Computed values

v2-sregTM predicts that the (0001) surface plane of Ta2Mo5 (R-3m) (12.8 Å film) has a density of states within about 0.2 eV of the Fermi level of 0.608 states/eV per atom.
r2SCAN gives the (110) surface of Mn2ZnGa (Fm-3m) (8.3 Å film) a magnetic moment of 1.94 μB per atom.